Computed values

According to r2SCAN+rVV10, a surface Rh atom (bonded to H and 9 Rh; 0.1 Å above the adsorbate-free surface's top heavy atom; one of 2 alike) beside the adsorbed product of the step C5H5* → C5H4* + H* (earlier: Cp is adsorbed alone) on Rh(111) (clean surface) (areal coverage of 1.01 per square nanometer) (remark: the product may have lower forms) has a bonded Rh–H distance of 1.88 Å, a shortest Rh–Rh bond length of 2.64 Å and a d_max(Rh–Rh) of 2.74 Å.
According to DD-r2SCAN + one-dimensional multiphonon theory with HSE06 coupling, a nitrogen–carbon defect pair (N_{Ge}–C_{Ge}) in Ge (N↑ − N↓ equivalent to 1 μB at q = 0 and 0 μB at q = -1) (remark: other routes probably dominate; such values missed their lab check badly, and real capture can be far faster) has a direct multiphonon electron capture cross-section at 300 K, charge state 0 of 8.9e-17 cm².
According to r2SCAN+rVV10, one H2O molecule in GeSe2 glass (energetically preferred site in one glass model, centered 3.13 Å from the nearest atom of the unperturbed network, closest approach H–Se at 2.61 Å, guest at rest) (remark: a learned potential made the glass) has a 7th highest harmonic frequency from the guest-only partial Hessian of 120 cm^-1, a 8th highest harmonic frequency from the guest-only partial Hessian of 110 cm^-1 and a 9th highest harmonic frequency from the guest-only partial Hessian of 70 cm^-1.
According to PBEsol on HSE06 geometries, an O vacancy with added 2 H (charge +4; 6.2 Å into the amorphous InGa3Zn2O8 from the interface; nearest its centre are O at 1.4 Å, H at 1.6 Å and H at 2.2 Å) in a stack of amorphous InGa3Zn2O8 with an amorphous HfO2 overlayer (remark: atoms' shifts narrowly missed their lab check; one small model of the interface; includes a wider rearrangement of the stack; atoms move off their sites; the passivant doesn't stay bonded at the defect) has a change in initial-state O 1s binding energy caused by the defect at one atom 4.8 Å from its centre of 0.52 eV.
According to r2SCAN+rVV10, w-Zn0.67Mg0.33O with 4.17% S on the anion sublattice (stress-free, single Zn32Mg16O46S2 special quasirandom structure, lowest-barrier path found without constraints for polarization reversal in 48 formula units) has a VTS per cation of 24.39 Å^3, a c/a ratio at the transition state of 1.581 and a calculated VBM–CBM gap (at the transition state) of 2.00 eV.
According to DFT-HSE06, an osmium atom occupying a hafnium lattice site (Os_{Hf}) in monoclinic HfO2 (P21/c, #14) (charge +2, spin 1, about C1 symmetry, nucleus: O with 1 Os at 1.97 Å and 2 Hf at 2.12 Å, 1.97 Å from the atom with the most spin) has a smallest-magnitude principal value of the ¹⁷O hyperfine tensor of 1.31 MHz, an oxygen-17 hyperfine interaction tensor eigenvalue with the middle absolute value of -2.03 MHz, a largest-magnitude principal value of the ¹⁷O hyperfine tensor of -12.7 MHz and a core-polarization contribution to the ¹⁷O isotropic hyperfine coupling constant of 2.90 MHz.
According to HSE06 ΔSCF on r2SCAN+rVV10 geometries, a surface Zn atom (bonded to 2 O and 2 F, and to O of the adsorbate; 1.0 Å below the adsorbate-free surface's top heavy atom) beside intact adsorbed RuO4 on fluorinated wurtzite ZnO(10-10) (F coverage 11.9 nm⁻²) (areal coverage of 0.75 per square nanometer) (remark: its lab check passed, but had no case like this; the surface is metastable, as it has a lower form) has a Zn 2p3/2 CLS relative to the substrate component of 0.12 eV.
At the r2SCAN+rVV10 level, monolayer puckered GeSe (free-standing) containing Si_Ge (remark: one charge is never the lowest in HSE06 (negative U); an unsure charge correction; such values missed their lab check) shows a transition level ε(-1/-2) measured from the VBM of 1.55 eV, a transition level ε(-1/-2) measured down from the CBM of 0.06 eV and a vacuum-aligned ε(-1/-2) of -3.44 eV.
According to harmonic transition-state theory on optB88-vdW//rev-vdW-DF2, the dissociation of adsorbed CH3CH(CH3)OH into adsorbed CH3C(CH3)OH and H on Cl-precovered Ir(111) (7.8 Cl atoms per nm²) (surface cell area 1.03 nm²) (remark: the same calculation in rev-vdW-DF2 missed its lab check on clean surfaces' barriers; the layer rearranges into a higher form than its reference, and a lower one may exist; the barrier may be too high, as the path starts above the reactants' lowest state; the search may have missed a lower arrangement of the layer; the barrier may be too low, as DFT didn't follow the whole path; may be too fast, as any rise to the separated fragments isn't counted) has a log10 of the forward rate coefficient in s⁻¹ at 200 °C of 6.6, a log10 of the forward rate coefficient in s⁻¹ at 300 °C of 7.8 and a log10 of the forward rate coefficient in s⁻¹ at 400 °C of 8.6.
According to DFT-HSE06, interstitial H atom in the vicinity of the a-HfO2/a-SiO2 interface (1.8 Å from interface 1 in a-HfO2, bonded to 1 O for q = +1 and to 2 Hf for q = -1) (remark: one site in one model; the H stays a proton, with its electrons on the stack's own atoms; not converged with the cell's size; its depth differs with its charge; this method missed its lab check) has a defect effective U parameter centered on charge state 0 of -1.96 eV.
At the LAK on r2SCAN geometries level, an O atom (bonded to 1 In and 2 Ga; 2.77 Å from the defect) at interstitial H (charge -1; as H on metal; nearest metals Ga at 1.5 Å, Ga at 2.6 Å, Ga at 2.6 Å, In at 2.9 Å and Zn at 3.2 Å) in amorphous phase of In-Ga-Zn-O with 1:4:1 cation stoichiometry (remark: such values missed their lab check; a learned potential made the glass; usually not the lowest form at this charge; includes a lasting rearrangement of the glass) shows a ¹⁷O NMR quadrupolar coupling parameter C_Q of 3.28 MHz.
According to PBE0-D3(BJ)//ωB97X-D3(BJ), the gas-phase abstraction ReF6 + CH3 → ReF5 + CH3F (remark: the same calculation in ωB97M-V missed its lab check on activation energies; strong spin-orbit coupling is left out) has an enthalpy of activation at 298 K (triplet pathway, from separated reactants) of -8.8 kJ mol⁻¹.
At the HSE06-D3(BJ) level, the band of the O-H stretch of weakly hydrogen-bonded OH bonded to Si (one mode per cell) at the reacting site before the step O-H* + SiMe3(NMe2) → O-SiMe3* + HNMe2 on α-quartz SiO2(10-10) with a vicinal OH density of 7.6 per nm² (cell area 1.3 nm²) shows a ⟨d⟩ of the stretching bonds of 0.967 Å.
At the r2SCAN with semicore states level, an O atom (bonded to 1 In and 3 Zn at 1.96 to 2.17 Å) in non-crystalline In-Zn oxide of metal composition In:Zn = 1:2 (defect-free quenched configuration #6) (remark: such values missed their lab check; a learned potential made the glass) shows a ¹⁷O NMR quadrupolar coupling parameter C_Q of -1.16 MHz.
According to HISS, a carbon–platinum defect pair (C_{i}–Pt_{Si}) in Si (spin magnetic moments of 0 and 1 μB in charge states 0 and -1, respectively, metastable in charge state -1) (remark: the same atoms are lower as another defect; the spin is unsure; such barriers missed their lab check, and real ones can be far lower) has a Marcus electron-capture barrier, q = 0 of 0.60 eV and an Eb (Marcus), hole capture, q = -1 of 2.49 eV.
At the LAK on r2SCAN geometries level, an O atom (bonded to 3 In and 1 Zn; 3.23 Å from the defect) at an O vacancy holding one H (charge +1; as H on metal; the missing O was bonded to 1 In and 3 Zn; nearest metals Zn at 1.8 Å, Zn at 2.0 Å, In at 2.4 Å, Zn at 2.5 Å and Zn at 3.0 Å) in amorphous In-Zn oxide (In:Zn = 1:3) (remark: such values missed their lab check; a learned potential made the glass; the sign means little, as η is near 1) shows a ¹⁷O NMR quadrupolar coupling parameter C_Q of -1.75 MHz.